Within r²SCAN, Sn3SeTe2 (#15) is found to have an average nearest-neighbor distance at the 6-coordinate Sn site of 3.131 Å.

Sn6Te5Se (C2/m) was studied in r²SCAN, where its average nearest-neighbor distance at the 6-coordinate Sn site equals 3.157 Å.

Within r2SCAN+D3(BJ), Sn3ZrS3Se5 (#8) is found to have an average nearest-neighbor distance at the 6-coordinate Sn site of 2.662 Å.

Within PBEsol, Sn4S3Te (#15) is found to have an average nearest-neighbor distance at the 6-coordinate Sn site of 2.945 Å.

Hf2ZrSnSe8 (#12) was studied in rev-vdW-DF2, where its average nearest-neighbor distance at the 6-coordinate Sn site equals 2.749 Å.

Hf2SnTe6 (C2/m) was studied in r2SCAN+D3(BJ), where its average nearest-neighbor distance at the 6-coordinate Sn site equals 2.960 Å.

ZrSnS4 (C2/m) was studied in r2SCAN+D3(BJ), where its average nearest-neighbor distance at the 6-coordinate Sn site equals 2.571 Å.

SnZrSe2Te2 (#8) was studied in r2SCAN+D3(BJ), where its average nearest-neighbor distance at the 6-coordinate Sn site equals 2.861 Å.

SnBiSbTe4 (P21/m) was studied in r2SCAN+rVV10, where its average nearest-neighbor distance at the 6-coordinate Sn site equals 3.146 Å.

Sn4SSe3 (#12) was studied in r²SCAN, where its average nearest-neighbor distance at the 6-coordinate Sn site equals 2.985 Å.

HfSn2S6 (#12) was studied in r2SCAN+D3(BJ), where its average nearest-neighbor distance at the 6-coordinate Sn site equals 2.567 Å.

Within r2SCAN+D3(BJ), SnHf2SSe5 (#8) is found to have an average nearest-neighbor distance at the 6-coordinate Sn site of 2.686 Å.

ZrSnSe4 (#10) was studied in r2SCAN+rVV10, where its average nearest-neighbor distance at the 6-coordinate Sn site equals 2.723 Å.

HfSnPt2S8 (#10) was studied in rev-vdW-DF2, where its average nearest-neighbor distance at the 6-coordinate Sn site equals 2.581 Å.

Within r²SCAN, Sn7S2Se2Te3 (#12) is found to have an average nearest-neighbor distance at the 6-coordinate Sn site of 3.068 Å.

HfSn3O8 (#12) was studied in r²SCAN, where its average nearest-neighbor distance at the 6-coordinate Sn site equals 2.071 Å.

Sn3Zn3SeTe5 (P2/m) was studied in r²SCAN, where its average nearest-neighbor distance at the 6-coordinate Sn site equals 3.080 Å.

Li2SnF6 (R3) (on the lattice of Li2PbF6) was studied in PBEsol, where its average nearest-neighbor distance at the 6-coordinate Sn site equals 1.995 Å.

Within r2SCAN+D3(BJ), Hf3Sn3S2Se10 (Cm) is found to have an average nearest-neighbor distance at the 6-coordinate Sn site of 2.690 Å.

Pb3SnTi2O9 (#6) was studied in r²SCAN, where its average nearest-neighbor distance at the 6-coordinate Sn site equals 2.059 Å.

Within r²SCAN, Sn5S2SeTe2 (#12) is found to have an average nearest-neighbor distance at the 6-coordinate Sn site of 3.044 Å.